{"compound": "Br9 Cs3 Sn1 Sr2", "space_group": "P-3m1", "method": "r²SCAN+rVV10", "DOS-weighted average of E − E_VBM over occupied Br 4p states [eV]": -1.99}
{"compound": "Ba1 Br6 Ca1 Sn1", "space_group": "P4₂nm", "method": "r²SCAN+rVV10", "DOS-weighted average of E − E_VBM over occupied Br 4p states [eV]": -1.88}
{"compound": "Mn2HfTe4", "space_group": "C2/m", "method": "r²SCAN+rVV10", "DOS-weighted average of E − E_VBM over occupied Te 5p states [eV]": -2.95}
{"compound": "Rb2NaGeBr5", "space_group": "Cmc21", "method": "r²SCAN+rVV10", "DOS-weighted average of E − E_VBM over occupied Br 4p states [eV]": -2.23}
{"compound": "RbCrP2Se3S4", "space_group": "C2", "method": "r²SCAN+rVV10", "DOS-weighted average of E − E_VBM over occupied Se 4p states [eV]": -2.31, "S 3p orbital occupancy per atom": 4.6, "DOS-weighted average of E − E_VBM over occupied S 3p states [eV]": -2.55}
{"compound": "Cl6 Cs2 K1 La1", "space_group": "P2₁/c", "method": "r²SCAN+rVV10", "DOS-weighted average of E − E_VBM over occupied La 4f states [eV]": -0.35, "Cl 3p orbital occupancy per atom": 5.6, "DOS-weighted average of E − E_VBM over occupied Cl 3p states [eV]": -0.59}
{"compound": "Ce1 Cs1 S3 Zn1", "space_group": "Cmcm", "method": "r²SCAN+rVV10", "DOS-weighted average of E − E_VBM over occupied Zn 3d states [eV]": -7.87, "S 3p orbital occupancy per atom": 4.9, "DOS-weighted average of E − E_VBM over occupied S 3p states [eV]": -3.34}
{"compound": "Ga4 Sr1 Te7", "space_group": "Pmn2₁", "method": "r²SCAN+rVV10", "DOS-weighted average of E − E_VBM over occupied Te 5p states [eV]": -2.10}
{"compound": "TlAg2RhBr6", "space_group": "R-3", "method": "r²SCAN+rVV10", "DOS-weighted average of E − E_VBM over occupied Rh 4d states [eV]": -2.32, "Br 4p orbital occupancy per atom": 5.3, "DOS-weighted average of E − E_VBM over occupied Br 4p states [eV]": -2.65}
{"compound": "CmPoCl", "space_group": "Pnma", "method": "r²SCAN+rVV10", "DOS-weighted average of E − E_VBM over occupied Cl 3p states [eV]": -4.88}
{"compound": "Cu1 Hf1 Na1 S1 Se2", "space_group": "Cmcm", "method": "DFT-r2SCAN", "DOS-weighted average of E − E_VBM over occupied S 3p states [eV]": -3.93}
{"compound": "elpasolite Cs₂NaLaBr₆", "method": "r²SCAN+rVV10", "DOS-weighted average of E − E_VBM over occupied Br 4p states [eV]": -0.95}